Within DFT (LDA), Ag3 Au1 Cs6 I2 [#107] (remark: doubtful: it includes the strain energy of another functional's geometry) is found to have an E_mix (ref. Cs3Au2I and Cs3Ag2I, both P4/mmm) of 0.899 meV atom⁻¹.
Within SCAN, Cs6AgAu3I2 [I4mm] (remark: doubtful: it includes the strain energy of another functional's geometry) is found to have an E_mix (ref. Cs3Au2I and Cs3Ag2I, both P4/mmm) of 1.241 meV atom⁻¹.